DFT results

r²SCAN gives Cu2GaAlSe4 (space group I-4) (on the lattice of Cu2GaAlS4) a min. optical phonon freq. at Γ (imag. as negative) of 32.45 cm^-1, a mean clamped-ion dielectric constant of 7.686 and an orientationally averaged refractive index in the long-wavelength limit of 2.772. As measured, unstrained CuAl0.5Ga0.5Se2 (alloy, I-42d) has an electronic permittivity of 6.48 (single crystal, in the basal plane, from reflectivity at 3000-4000 cm-1, infrared reflectivity).